First-principles data

Crystal; Space group; Theory; Remark; Result
TaGaBaO5; C2/c; DFT-r2SCAN; without LO-TO splitting; highest optical phonon frequency at Γ 900 cm^-1
CaPdC2O6; R-3; DFT-r2SCAN; -; "average vibrational frequency of the calcium atoms 216 cm^-1; average vibrational frequency of the palladium atoms 153 cm^-1; average vibrational frequency of the carbon atoms 996 cm^-1; average vibrational frequency of the oxygen atoms 511 cm^-1"